Calculated properties

rupture of the Ge–H bond in Ge(GeH₃)F₂-H (a cluster representing germanium) on reaction with HF₂⁻ in aqueous medium, 3 additional explicit water molecules, 1 M etchant, associative pathway, not the lowest path found by ωB97M-V/C-PCM//B3LYP-D4 (remark: this method missed its lab check; rough, as a constrained structure stands in for a saddle; ωB97M-V's barriers for Ge and SiGe are far above those from measured etch rates) -> Gibbs free energy barrier at 25 °C (largest rise from the reactants or any preceding minimum) 120.4 kJ/mol
B in place of one Mo atom 1.4 Å below the Mo(100) surface by RPBE on rescaled rev-vdW-DF2 geometries (remark: the same calculation in rev-vdW-DF2 missed its lab check on pure metals; a whole plane shifted sideways, so it may depend on the slab's size) -> substitution energy of B for Mo (B referenced to gas-phase BH₃ minus 3/2 H₂, Mo to solid Mo) -0.25 eV, E_seg (vs. equivalent site 4.6 Å deep, negative when this site is preferred) -1.72 eV